TaCoB3 [#63] by DFT (r2SCAN) -> elastic constant (C11) 539 GPa, elastic constant (C12) 174 GPa, elastic constant (C13) 179 GPa, elastic constant (C22) 669 GPa, elastic constant (C23) 145 GPa, elastic constant (C33) 628 GPa
Sr2CoRuO6 [#12] by r2SCAN+U -> elastic constant (C46) -14.1 GPa
BaRuO5 [#167] by DFT (r2SCAN) -> elastic constant (C11) 56.0 GPa, elastic constant (C12) 24.3 GPa, elastic constant (C13) 25.7 GPa, elastic constant (C33) 59.8 GPa, elastic constant (C44) 20.0 GPa, elastic constant (C14) 0.0 GPa
BaZnFeF7 [#14] by r2SCAN+U -> elastic constant (C11) 87.2 GPa, elastic constant (C12) 50.8 GPa, elastic constant (C13) 45.5 GPa, elastic constant (C22) 105 GPa, elastic constant (C23) 43.7 GPa, elastic constant (C33) 119 GPa
YGa2 [P6/mmm] by DFT (r2SCAN) -> elastic constant (C11) 197 GPa, elastic constant (C12) 59.5 GPa, elastic constant (C13) 30.5 GPa, elastic constant (C33) 129 GPa, elastic constant (C44) 58.4 GPa
BaPtF6 [R-3] by DFT (r2SCAN) -> elastic constant (C15) -1.2 GPa
YBiO3 [C2/c] by DFT (r2SCAN) -> elastic constant (C44) 39.0 GPa, elastic constant (C55) 47.8 GPa, elastic constant (C66) 34.2 GPa, elastic constant (C15) 5.1 GPa, elastic constant (C25) 8.6 GPa, elastic constant (C35) -1.4 GPa
TiTa4Ir5 [#123] by DFT (r2SCAN) -> elastic constant (C11) 472 GPa, elastic constant (C12) 166 GPa, elastic constant (C13) 212 GPa, elastic constant (C33) 465 GPa, elastic constant (C44) 130 GPa, elastic constant (C66) 59.9 GPa